First-principles data

When the reaction O-H* + Hf(NMe2)4 → O-Hf(NMe2)3* + HNMe2 (Hf(NMe2)4 = tetrakis(dimethylamido)hafnium) at a full inhibitor layer of (3-aminopropyl)triethoxysilane (bound by APTES + H* → SiC7H18NO2* + C2H6O; 1.4 per nm²), less one molecule per cell, on a-SiO2 slab with 4.1 surface OH per nm² (simulation cell cross-section 1.45 nm²) is calculated with optB88-vdW//r2SCAN+rVV10 (remark: not checked against measurements; from a constrained structure, not a true saddle; one patch of a glass that a learned potential made; the slab has a lower form), the ETS relative to the separated reactants is -1.42 eV.